Computed values

formula	system	theory	remark	result
unsupported 6-cation-layer HfO2 (001) slab cleaved from the monoclinic P21/c phase	2×1, no adsorbates, 1 Ca_Hf + 1 V_O / 53 Å², dopants mid-film	one-shot HSE06 on r2SCAN+rVV10 orbitals and geometries	not checked against measurements	solution energy (taking up rock-salt CaO and giving off monoclinic HfO2) 1.618 eV per Ca
free-standing wz-ZnO(0001) (bulk space group P6_3mc, thickness of 7 cation layers)	p(2×2), +P face capped with 2 OH⁻ and −P face with 2 H⁺, 1 Ca on Zn sites per 36 Å², dopants in the top cation layer of the +P face	r2SCAN+rVV10	not checked against measurements	solution energy (taking up rock-salt CaO and giving off wurtzite ZnO) -0.462 eV per Ca
freestanding (101)-oriented tetragonal ZrO2 (P42/nmc) thin film with a thickness of 6 cation layers	indexed with a = 3.6 Å, b = 3.6 Å, c = 5.2 Å, no adsorbates, Ca-doped in the first cation layer, 1 Ca on Zr sites and 1 O vacancy per 45 Å² cell	one-shot HSE06 on r2SCAN+rVV10 orbitals and geometries	not checked against measurements	solution energy (taking up rock-salt CaO and giving off monoclinic ZrO2) -1.524 eV per Ca